Compound & Symmetry & System & Method & Result \\
\hline
FeCo2Ga & P4/mmm & - & DFT-PBEsol & C12 96.56 GPa; C13 184.9 GPa; C33 248.5 GPa; C44 147.2 GPa; maximum site-projected spin moment 2.725 μ_B; MAE per atom (> 0 for easy axis) -0.055 meV/atom \\
HfZrNiCo & F-43m & on the lattice of HfZrRuCo & DFT (r2SCAN) & C12 94.81 GPa; C44 57.70 GPa; maximum site-projected spin moment 1.484 μ_B; ν_H 0.317; isotropic aggregate V_P 4.493 km s⁻¹; polycrystalline transverse sound velocity 2.327 km s⁻¹ \\